Relaxed structures from a DFT study of an O dangling bond (backed by one Si) near the interface of amorphous SiO2 on monolayer MoS2

They can include metastable forms and reference structures, such as a clean host or a free molecule. Learned potentials proposed many of the starting structures, and made any amorphous part.

A reaction's end (H10Mo16O86S32Si41), relaxed in r2SCAN+rVV10:
185
Lattice="12.6898 0 0 0 10.9897 0 0 0 22.2049" pbc="T T T"
S 2.488 2.699 1.513
S 5.661 2.695 1.517
S 8.833 2.69 1.513
S 12.008 2.695 1.507
S 0.91 5.446 1.515
S 4.073 5.442 1.525
S 7.241 5.435 1.525
S 10.416 5.439 1.517
S 2.505 8.182 1.537
S 5.657 8.186 1.525
S 8.831 8.197 1.522
S 12.002 8.183 1.533
S 0.905 10.936 1.517
S 4.071 10.934 1.515
S 7.243 10.936 1.517
S 10.418 10.933 1.512
Mo 0.905 1.779 3.069
Mo 4.074 1.78 3.068
Mo 7.248 1.777 3.073
Mo 10.42 1.776 3.067
Mo 2.489 4.524 3.079
Mo 5.657 4.521 3.08
Mo 8.836 4.518 3.072
Mo 12.007 4.53 3.063
Mo 0.911 7.27 3.081
Mo 4.076 7.267 3.09
Mo 7.253 7.271 3.074
Mo 10.41 7.268 3.074
Mo 2.489 10.021 3.079
Mo 5.658 10.025 3.076
Mo 8.83 10.019 3.074
Mo 12.006 10.025 3.073
S 2.488 2.69 4.63
S 5.66 2.688 4.633
S 8.838 2.688 4.631
S 12.009 2.704 4.607
S 0.897 5.438 4.635
S 4.074 5.432 4.642
S 7.251 5.436 4.631
S 10.418 5.436 4.623
S 2.489 8.192 4.644
S 5.671 8.186 4.627
S 8.831 8.187 4.634
S 12.002 8.187 4.63
S 0.899 10.942 4.634
S 4.071 10.949 4.626
S 7.245 10.939 4.633
S 10.412 10.931 4.616
H 4.88 8.729 6.866
O 11.073 1.38 7.133
H 11.762 6.714 7.199
O 4.599 9.493 7.381
H 10.76 0.548 7.504
O 10.945 3.975 7.669
H 10.209 8.363 7.706
O 10.987 6.657 7.77
O 9.679 9.177 7.764
O 0.594 2.734 7.915
Si 11.652 2.572 8.049
O 7.176 9.883 8.019
Si 5.63 10.097 8.466
Si 10.801 5.277 8.629
O 5.231 0.659 8.667
Si 8.396 9.095 8.745
O 3.065 2.161 8.855
O 7.985 7.57 9.094
Si 1.512 2.348 9.207
O 9.305 5.317 9.232
O 5.482 3.132 9.432
Si 4.527 1.84 9.495
O 6.585 5.417 9.473
O 11.357 2.258 9.633
O 11.966 5.162 9.746
O 0.89 0.932 9.776
Si 8.004 6.123 9.783
O 5.522 9.344 9.892
O 4.018 5.123 10.25
O 8.71 9.812 10.158
Si 5.508 4.51 10.268
O 1.277 3.487 10.357
O 1.623 6.082 10.436
O 11.165 10.758 10.427
Si 12.107 1.084 10.468
Si 0.551 4.897 10.696
O 3.695 7.645 10.676
Si 3.116 6.202 11.033
O 9.085 1.235 11.14
O 4.375 1.541 11.08
Si 4.509 8.954 11.069
Si 9.669 10.702 11.067
O 3.425 10.133 11.306
O 8.082 6.087 11.402
O 5.845 4.369 11.856
O 12.399 1.493 12.01
O 10.527 5.989 11.989
Si 3.712 0.511 12.129
O 9.106 3.673 12.18
O 0.151 5.01 12.281
O 6.945 2.138 12.398
Si 8.569 2.153 12.373
Si 9.111 5.298 12.358
O 5.41 8.746 12.406
O 0.704 10.095 12.508
O 3.103 5.98 12.649
O 9.705 10.106 12.581
O 2.333 1.159 12.658
O 12.494 7.627 12.742
Si 0.806 0.686 12.888
Si 11.852 6.151 12.898
Si 6.029 3.302 13.048
O 4.741 0.105 13.32
Si 0.659 8.789 13.456
O 7.267 10.339 13.536
Si 5.741 9.838 13.565
O 9.023 1.355 13.732
O 4.622 2.795 13.683
O 2.18 8.244 13.683
Si 8.816 10.721 13.806
O 8.834 5.611 13.909
Si 2.747 6.759 14.024
O 6.849 3.902 14.322
O 0.423 0.894 14.434
O 11.373 6.019 14.446
O 1.563 6.027 14.886
O 4.103 6.859 14.921
O 0.025 9.293 14.878
O 5.482 9.141 14.991
Si 9.866 6.065 15.062
Si 4.023 2.857 15.194
O 2.777 3.852 15.193
O 9.31 10.118 15.203
O 9.282 7.499 15.524
Si 0.241 10.747 15.574
O 3.525 1.408 15.7
Si 6.73 3.68 15.925
Si 4.771 7.986 15.867
Si 1.77 4.834 15.97
O 5.154 3.431 16.216
O 9.884 5.023 16.296
Si 9.205 8.921 16.279
O 7.566 2.366 16.407
O 11.717 0.236 16.483
O 0.473 3.964 16.454
O 1.595 10.719 16.452
O 7.324 4.929 16.78
O 3.613 8.689 16.755
Si 2.644 0.857 16.938
O 5.888 7.415 16.916
O 7.825 9.149 17.126
O 10.493 8.93 17.24
O 2.428 5.449 17.325
Si 8.801 4.939 17.498
O 9.574 1.142 17.599
O 1.863 2.072 17.66
Si 11.132 0.852 17.85
Si 8.328 2.127 17.832
Si 0.585 3.067 17.83
O 3.622 0.114 17.983
Si 6.628 8.425 17.974
Si 3.811 9.502 18.148
O 11.951 2.215 18.188
O 8.916 3.562 18.335
O 9.103 6.195 18.442
O 5.401 9.351 18.552
O 12.626 8.506 18.744
Si 11.117 9.101 18.718
H 6.74 0.837 18.786
Si 2.1 5.266 18.919
O 7.313 1.587 18.966
O 0.956 4.098 19.025
O 11.235 10.706 19.016
O 2.663 8.961 19.145
O 7.357 7.837 19.293
H 3.934 4.116 19.491
O 1.533 6.623 19.55
Si 8.841 7.248 19.643
Si 1.293 8.217 19.615
O 3.439 4.898 19.745
O 10.061 8.334 19.701
H 11.882 5.556 20.42
H 11.291 5.709 20.849
O 8.826 6.551 21.092
O 1.054 8.752 21.118
H 8.045 6.073 21.386
H 0.286 8.434 21.608

A reaction's end (H10Mo16O86S32Si41), relaxed in HSE06+D3(BJ):
185
Lattice="12.6898 0 0 0 10.9897 0 0 0 22.2049" pbc="T T T"
S 10.332 0.044 1.515
S 0.811 0.051 1.522
S 3.981 0.053 1.517
S 7.155 0.051 1.517
S 2.398 2.805 1.517
S 5.576 2.8 1.519
S 8.748 2.794 1.516
S 11.919 2.799 1.514
S 3.985 5.543 1.524
S 7.158 5.537 1.525
S 10.337 5.544 1.521
S 0.817 5.551 1.521
S 5.573 8.291 1.522
S 8.75 8.299 1.521
S 11.909 8.288 1.528
S 2.409 8.292 1.554
Mo 3.986 1.887 3.05
Mo 0.815 1.884 3.054
Mo 7.161 1.882 3.055
Mo 10.333 1.878 3.053
Mo 2.4 4.631 3.062
Mo 5.571 4.627 3.06
Mo 8.751 4.623 3.055
Mo 11.919 4.632 3.052
Mo 0.808 7.375 3.066
Mo 3.993 7.368 3.064
Mo 7.168 7.375 3.051
Mo 10.327 7.375 3.06
Mo 2.4 10.135 3.065
Mo 5.569 10.131 3.055
Mo 8.741 10.121 3.053
Mo 11.916 10.122 3.059
S 10.32 0.042 4.579
S 0.809 0.057 4.599
S 3.985 0.068 4.588
S 7.156 0.052 4.593
S 2.401 2.796 4.593
S 5.573 2.794 4.594
S 8.751 2.792 4.594
S 11.92 2.806 4.574
S 0.808 5.543 4.601
S 3.988 5.539 4.602
S 7.166 5.542 4.591
S 10.33 5.54 4.59
S 2.401 8.296 4.599
S 5.585 8.288 4.578
S 8.741 8.291 4.593
S 11.911 8.292 4.6
H 4.888 8.87 6.723
O 11.127 1.388 7.097
H 11.849 6.711 7.266
O 4.601 9.587 7.295
H 10.775 0.572 7.457
O 10.975 3.969 7.68
H 10.195 8.305 7.712
O 9.656 9.11 7.744
O 11.05 6.645 7.792
O 0.627 2.727 7.913
Si 11.687 2.565 8.038
O 7.166 9.844 8.003
Si 5.623 10.091 8.432
Si 10.835 5.266 8.643
O 5.272 0.65 8.719
Si 8.387 9.07 8.739
O 3.087 2.134 8.873
O 7.986 7.559 9.145
Si 1.532 2.32 9.205
O 9.338 5.325 9.23
Si 4.545 1.828 9.526
O 5.489 3.124 9.464
O 6.628 5.379 9.506
O 11.383 2.222 9.61
O 0.906 0.899 9.746
O 11.989 5.132 9.763
Si 8.035 6.105 9.809
O 5.455 9.257 9.8
O 8.711 9.837 10.119
Si 5.538 4.496 10.305
O 4.066 5.139 10.282
Si 12.13 1.049 10.447
O 1.287 3.446 10.362
O 1.65 6.031 10.446
O 11.171 10.739 10.415
Si 0.572 4.857 10.708
O 3.66 7.638 10.759
Si 4.515 8.941 11.05
Si 9.673 10.696 11.048
O 9.101 1.23 11.145
O 4.385 1.54 11.109
Si 3.127 6.173 11.072
O 3.458 10.135 11.299
O 8.123 6.052 11.424
O 5.864 4.346 11.891
O 12.433 1.441 11.988
O 10.559 5.967 12.007
Si 3.733 0.495 12.145
O 9.156 3.651 12.209
O 0.173 4.976 12.29
O 5.484 8.775 12.34
O 6.99 2.141 12.444
Si 8.61 2.137 12.393
Si 9.152 5.272 12.383
O 0.745 10.049 12.523
O 9.701 10.077 12.549
O 2.35 1.12 12.682
O 3.093 5.921 12.679
O 12.521 7.593 12.762
Si 0.824 0.643 12.886
Si 11.883 6.119 12.912
Si 6.066 3.296 13.093
O 4.759 0.079 13.329
Si 0.689 8.749 13.476
Si 5.779 9.825 13.54
O 7.294 10.346 13.548
O 9.079 1.323 13.731
O 4.673 2.779 13.741
O 2.195 8.185 13.715
Si 8.849 10.695 13.794
O 8.88 5.587 13.931
Si 2.765 6.705 14.055
O 0.408 0.86 14.42
O 6.882 3.911 14.358
O 11.414 5.979 14.457
O 4.14 6.811 14.912
O 5.521 9.081 14.935
O 0.057 9.265 14.889
O 1.609 5.98 14.951
Si 9.915 6.036 15.082
O 9.357 10.073 15.176
Si 4.086 2.843 15.254
O 2.829 3.819 15.264
O 9.342 7.471 15.54
Si 0.281 10.721 15.57
O 3.612 1.395 15.772
Si 4.817 7.947 15.834
Si 6.782 3.675 15.958
Si 1.818 4.794 16.037
O 5.213 3.431 16.263
O 9.937 5.003 16.32
Si 9.243 8.899 16.272
O 7.611 2.351 16.416
O 1.662 10.702 16.396
O 11.79 0.199 16.52
O 0.524 3.916 16.509
O 3.668 8.665 16.716
O 7.39 4.907 16.82
O 5.933 7.383 16.881
Si 2.689 0.815 16.961
O 7.849 9.126 17.089
O 10.505 8.927 17.258
O 2.455 5.404 17.399
Si 8.867 4.9 17.528
O 9.624 1.11 17.573
O 1.888 2.001 17.701
Si 8.383 2.091 17.827
Si 11.172 0.817 17.866
Si 0.626 3.012 17.875
Si 6.67 8.386 17.941
O 3.628 0.04 18.016
Si 3.849 9.43 18.131
O 11.985 2.175 18.221
O 8.979 3.513 18.343
O 9.179 6.124 18.503
O 5.438 9.293 18.534
O 12.656 8.509 18.72
Si 11.141 9.081 18.732
H 6.799 0.798 18.77
O 7.379 1.535 18.963
Si 2.102 5.225 18.987
O 11.245 10.682 19.039
O 0.998 4.024 19.082
O 2.716 8.834 19.108
O 7.411 7.793 19.246
O 1.489 6.579 19.577
Si 1.3 8.179 19.593
Si 8.882 7.217 19.655
O 10.099 8.297 19.707
H 3.826 4.034 19.787
O 3.424 4.901 19.852
H 4.217 1.994 20.22
H 4.912 2.26 20.284
O 8.817 6.569 21.122
O 0.952 8.75 21.055
H 8.028 6.102 21.4
H 1.617 8.66 21.746

A reaction's end (H10Mo16O86S32Si41), relaxed in HSE06+D3(BJ):
185
Lattice="12.6898 0 0 0 10.9897 0 0 0 22.2049" pbc="T T T"
S 0.783 0.027 1.55
S 3.954 0.031 1.541
S 7.128 0.029 1.54
S 10.306 0.022 1.539
S 2.371 2.783 1.54
S 5.548 2.778 1.54
S 8.721 2.771 1.538
S 11.893 2.776 1.535
S 0.791 5.53 1.543
S 3.958 5.521 1.546
S 7.132 5.516 1.544
S 10.31 5.523 1.541
S 5.546 8.27 1.545
S 8.723 8.278 1.543
S 2.382 8.271 1.577
S 11.884 8.268 1.551
Mo 0.789 1.862 3.077
Mo 3.96 1.865 3.073
Mo 7.134 1.86 3.077
Mo 10.306 1.857 3.075
Mo 2.374 4.609 3.085
Mo 5.545 4.605 3.081
Mo 8.725 4.601 3.075
Mo 11.893 4.611 3.072
Mo 3.966 7.346 3.087
Mo 0.782 7.354 3.089
Mo 7.142 7.353 3.072
Mo 10.301 7.353 3.081
Mo 2.373 10.113 3.089
Mo 5.543 10.109 3.079
Mo 8.714 10.1 3.077
Mo 11.888 10.101 3.084
S 0.782 0.036 4.624
S 3.958 0.047 4.612
S 7.13 0.032 4.616
S 10.292 0.022 4.603
S 2.374 2.775 4.617
S 5.547 2.774 4.616
S 8.724 2.772 4.615
S 11.894 2.786 4.594
S 0.781 5.521 4.623
S 3.962 5.517 4.624
S 7.139 5.52 4.612
S 10.303 5.518 4.61
S 2.374 8.273 4.622
S 5.559 8.265 4.6
S 8.714 8.269 4.615
S 11.884 8.269 4.623
H 4.89 8.85 6.747
O 11.117 1.385 7.108
H 11.843 6.712 7.238
O 4.605 9.572 7.314
H 10.78 0.566 7.474
O 10.978 3.972 7.673
H 10.204 8.312 7.704
O 9.668 9.119 7.741
O 11.05 6.649 7.775
O 0.626 2.728 7.904
Si 11.687 2.568 8.036
O 7.176 9.853 7.998
Si 5.634 10.099 8.433
Si 10.84 5.274 8.631
O 5.277 0.66 8.7
Si 8.396 9.079 8.733
O 3.09 2.141 8.86
O 7.993 7.567 9.136
Si 1.536 2.33 9.196
O 9.344 5.333 9.222
O 5.494 3.132 9.45
Si 4.549 1.835 9.511
O 6.635 5.386 9.493
O 11.389 2.236 9.611
O 0.911 0.912 9.746
O 11.997 5.147 9.75
Si 8.041 6.112 9.799
O 5.483 9.287 9.816
O 8.722 9.843 10.114
O 1.294 3.461 10.348
Si 5.543 4.504 10.289
O 4.071 5.147 10.262
Si 12.135 1.062 10.447
O 1.658 6.047 10.431
O 11.179 10.751 10.415
Si 0.58 4.873 10.694
O 3.678 7.649 10.729
Si 3.138 6.188 11.05
Si 4.524 8.951 11.047
Si 9.68 10.704 11.045
O 9.105 1.237 11.139
O 4.39 1.544 11.094
O 3.46 10.14 11.295
O 8.127 6.058 11.415
O 5.865 4.355 11.876
O 12.439 1.459 11.987
O 10.565 5.975 11.997
Si 3.739 0.504 12.134
O 9.162 3.659 12.202
O 0.181 4.993 12.276
O 5.478 8.775 12.347
Si 8.613 2.146 12.385
O 6.994 2.152 12.435
Si 9.158 5.28 12.373
O 0.746 10.065 12.514
O 9.705 10.086 12.546
O 2.358 1.133 12.672
O 3.111 5.942 12.659
O 12.522 7.609 12.751
Si 0.831 0.658 12.881
Si 11.889 6.132 12.9
Si 6.07 3.308 13.079
O 4.766 0.091 13.318
Si 0.692 8.764 13.463
Si 5.78 9.834 13.538
O 7.296 10.35 13.542
O 9.079 1.332 13.725
O 4.677 2.789 13.728
O 2.2 8.2 13.697
Si 8.851 10.704 13.79
O 8.886 5.598 13.922
Si 2.772 6.72 14.034
O 6.883 3.926 14.345
O 0.419 0.873 14.416
O 11.419 5.991 14.446
O 1.608 5.987 14.914
O 4.138 6.828 14.904
O 5.519 9.099 14.938
O 0.066 9.277 14.88
Si 9.921 6.048 15.071
Si 4.09 2.852 15.241
O 2.835 3.829 15.25
O 9.358 10.085 15.173
O 9.348 7.483 15.529
Si 0.287 10.732 15.563
O 3.618 1.403 15.759
Si 4.814 7.961 15.832
Si 6.787 3.688 15.944
Si 1.814 4.807 16.007
O 5.217 3.441 16.252
O 9.941 5.018 16.311
Si 9.247 8.908 16.266
O 7.62 2.365 16.401
O 1.665 10.714 16.395
O 11.791 0.207 16.508
O 0.523 3.93 16.483
O 3.665 8.676 16.715
O 7.393 4.92 16.809
O 5.93 7.393 16.876
Si 2.695 0.829 16.951
O 7.853 9.132 17.084
O 10.51 8.934 17.252
O 2.445 5.435 17.365
Si 8.871 4.914 17.518
O 9.628 1.121 17.566
O 1.897 2.026 17.675
Si 8.387 2.103 17.815
Si 11.177 0.829 17.855
Si 0.63 3.029 17.853
Si 6.67 8.396 17.936
O 3.633 0.056 18.008
Si 3.85 9.446 18.128
O 11.991 2.188 18.201
O 8.983 3.526 18.331
O 9.179 6.137 18.495
O 5.44 9.305 18.528
O 12.659 8.517 18.724
Si 11.144 9.092 18.726
H 6.805 0.808 18.762
O 7.377 1.553 18.946
Si 2.107 5.248 18.953
O 11.252 10.694 19.029
O 1.001 4.049 19.053
O 2.716 8.851 19.107
O 7.409 7.802 19.241
H 3.993 4.179 19.504
O 1.501 6.589 19.579
Si 8.882 7.229 19.649
Si 1.305 8.189 19.595
O 10.098 8.311 19.7
O 3.451 4.915 19.787
H 1.644 1.322 20.588
H 1.265 0.693 20.715
O 8.82 6.581 21.117
O 0.956 8.754 21.06
H 8.034 6.109 21.395
H 1.611 8.646 21.757
